Calculated properties

Compound  System  Functional  Remark  Result
N2H4 on the (0001) surface of ruthenium precovered with 11.8 fluorine atoms per nm²  1.02 nm² cell  r2SCAN+rVV10//rev-vdW-DF2  the same calculation in rev-vdW-DF2 missed its lab check on clean surfaces  energy of adsorption (negative = exothermic) -3.26 eV; change in adsorption energy relative to the clean surface (positive = weaker binding) -1.35 eV
(CH3)3CNH2 adsorbed on Rh(111) precovered with 6.0 Cl per nm²  1.01 nm² cell  r2SCAN+rVV10//rev-vdW-DF2  the same calculation in rev-vdW-DF2 missed its lab check on clean surfaces; the slab's lower magnetic state isn't used  energy of adsorption (negative = exothermic) -1.47 eV; change in adsorption energy relative to the clean surface (positive = weaker binding) 0.20 eV
Mo((CH3)3CN)2Cl2 adsorbed on Mo(110) precovered with 11.4 O per nm²  1.75 nm² cell  RPBE//rev-vdW-DF2  the same calculation in rev-vdW-DF2 missed its lab check on clean surfaces; the layer rearranges into a higher form than its reference, and a lower one may exist; it may split as it lands; the layer has a lower arrangement that the search missed  energy of adsorption (negative = exothermic) 2.14 eV
Ir(hfac)(CO)2 adsorbed on Ir(211) precovered with 4.4 Al per nm²  1.82 nm² cell, hfac: hexafluoroacetylacetonate  RPBE//rev-vdW-DF2  the same calculation in rev-vdW-DF2 missed its lab check on clean surfaces; it may split as it lands  energy of adsorption (negative = exothermic) -3.14 eV
N2 on clean monoclinic HfO2(001)  coverage 0.95 per nm², intact  ωB97M-V//r2SCAN+rVV10  the surface is metastable, as it has a lower form  adsorption energy, defined as E(adsorbate/surface) − E(surface) − E(free adsorbate) -0.38 eV